The removal of one surface atom as IrF6(g) on Ir(100) slab, initially bare, with F surface coverage of 13.6 atoms per square nanometre (1.18 nm² surface cell) was studied in RPBE//r2SCAN+rVV10 (remark: not checked against measurements; an upper bound), where its removal energy at the easiest site found, with any ligands taken from the surface equals 2.45 eV. Within DD-PBE0 on HSE06 geometries, an Al–Ti defect pair (Al_Si–Ti_Hf) in hafnon (hafnium silicate) (charge +1, spin 1, about C1 symmetry, nucleus: Ti with 8 O at 1.94 to 2.35 Å, part of the defect, 4.49 Å from the atom with the most spin) (remark: transition-metal guests' couplings missed their lab check; the orbital term is left out, and may be large) is found to have a ⁴⁷Ti anisotropic hyperfine coupling b (A∥ = a + 2b) of 0.13 MHz. Cu on Zn's site next to a vacancy of Zn in wurtzite ZnO in P63mc (net spin 2 μB at charge -1 and 1 μB at charge -2, in a metastable form at charge -1) was studied in HSE06, where its transition level ε(1−/2−) measured from the VBM equals 1.13 eV and its transition level ε(1−/2−) measured down from the CBM equals 1.42 eV. Within r2SCAN on r2SCAN+rVV10 geometries, the reaction La-O + HCl → La-Cl + H-O of one molecule with one La-O bond in a-LaAlO3 (minimum from a search over such bonds) (remark: the same calculation in r2SCAN+rVV10 missed its lab check on reaction energies; a learned potential made the glass; the search is unsure in glasses with a metal) is found to have a reaction energy relative to the gas-phase molecule and the pristine glass (negative = exothermic) of -1.22 eV. the reaction RuCl2(CO)3(g) + 5/2 AlH(CH3)2(g) → RuAl(s) + 5/4 Al(CH3)2Cl(g) + 1/4 AlCl3(g) + 3 CO(g) + 5/2 CH4(g) was studied in CCSD(T) with measured sublimation enthalpies and rev-vdW-DF2's formation energy of the solid, where its reaction enthalpy at 298 K equals -5.19 eV. the reaction Rh(cod)* → Rh* + cod* on Rh(100) (cod: 1,5-cyclooctadiene) was studied in optB88-vdW//rev-vdW-DF2 (remark: this method puts whole depositions too far uphill), where its Δ_rE for separately adsorbed species equals 0.44 eV. a Ti monomer on Nb(100) was studied in RPBE (remark: the same calculation in r2SCAN+rVV10 missed its lab check on metal adatoms; functionals disagree on its spin), where its adatom adsorption energy, E_ads = E(slab+atom) − E(slab) − E(atom) equals -4.512 eV. Within HSE06 ΔSCF on r2SCAN+rVV10 geometries, a surface Hf atom (bonded to 6 O, and to O of the adsorbate; 1.2 Å below the adsorbate-free surface's top heavy atom) beside intact adsorbed RuO4 on bare m-HfO2(001) surface (at a coverage of 0.95/nm²) (remark: its lab check passed, but had no case like this; the surface is metastable, as it has a lower form; a bond of the surface opens; less sure for a transition metal in a compound) is found to have a ΔBE(Hf 4f7/2) vs. the substrate peak of -0.12 eV. An O atom (bonded to 1 Ga and 3 Zn; 3.99 Å from the defect) at interstitial H (charge -1; as a hydroxyl; nearest metals Zn at 2.5 Å, Zn at 2.6 Å, Zn at 2.7 Å, Zn at 2.8 Å and Zn at 2.9 Å) in amorphous gallium-zinc oxide (1:5 Ga:Zn) was studied in LAK on r2SCAN geometries (remark: such values missed their lab check; a learned potential made the glass; metals trap two of the electrons, and in HSE06 such forms are almost never as stable as charge +1; includes a lasting rearrangement of the glass), where its C_Q (e²qQ/h) of ¹⁷O equals -2.36 MHz. The band of the symmetric C-H stretch of CH3 bonded to Si (5 modes per cell) at the reacting site after the step O-H* + SiMe3(NMe2) → O-SiMe3* + HNMe2 on α-cristobalite SiO2(101) with 2.4 OSiMe3 and 2.4 OH per nm² (1.6 nm² cell) was studied in rev-vdW-DF2 (remark: one of several forms of this termination; the product may have lower forms), where its mean length of the bonds involved in the stretch equals 1.103 Å. A Ga atom (in C2H6Ga; bonded to 2 C, and to 4 W of the surface) of the adsorbed product of the step GaMe3 → GaMe2* + Me* on adsorbate-free W(110) (at a coverage of 0.88/nm²) was studied in r2SCAN on r2SCAN+rVV10 geometries (remark: the product may have lower forms), where its Bader effective charge of gallium in the ground state equals 0.52 e, its net Bader charge of the core-ionized gallium atom, core-hole charge included equals 0.41 e and its ΔN_Bader of the adsorbate (core-hole state minus ground state, overestimates charge transfer) equals 1.03. Hf on Ga's site in GaAlSb2 in P-4m2 (an ordered alloy) was studied in DD-RSH-CAM (remark: this method missed its lab check), where its highest thermodynamically stable charge state equals 1 e and its lowest value of q among the stable charge states equals 0.00 e. Within r2SCAN (VASP), O occupying the Si lattice site at a (4,4)-type quadruple Shockley fault lying in the (0001) plane of silicon carbide in P63mc (4H polytype, Zhdanov symbol read towards the Si-terminated face, charge state q = 0) (remark: not checked against measurements) is found to have a segregation energy at the site closest to the fault plane (relative to the bulk hexagonal site, negative if bound) of -0.009 eV. a single Ir adatom at an A step (with a square microfacet) of Ni(111) was studied in RPBE (remark: the same calculation in r2SCAN+rVV10 missed its lab check on barriers), where its diffusion barrier for hops on the terrace above the step equals 0.041 eV, its hopping activation energy along the base of the step equals 0.626 eV, its E_a for step descent by hopping (initial state at the upper step edge) equals 0.859 eV, its Ehrlich–Schwöbel barrier via hopping (saddle-point energy at the step minus that on the terrace) equals 0.651 eV, its downhill exchange barrier at the step, from the upper edge equals 0.050 eV and its ΔE_ES for the exchange mechanism, E_TS(descent) − E_TS(terrace) equals -0.158 eV. Within HSE06 on r2SCAN geometries, an O atom (bonded to 2 In and 1 Ga at 1.86 to 2.23 Å) in amorphous InGaZnO_x (In/Ga/Zn molar ratio 1/4/1) (quenched structure 4, no defects) (remark: such values missed their lab check; a learned potential made the glass) is found to have a C_Q (e²qQ/h) of ¹⁷O of 5.07 MHz. gaseous SnCpCl2 (name: dichloro(cyclopentadienyl)tin) was studied in ωB97M-V//ωB97X-D3(BJ) (remark: not checked against measurements), where its EA_ad equals 3.76 eV.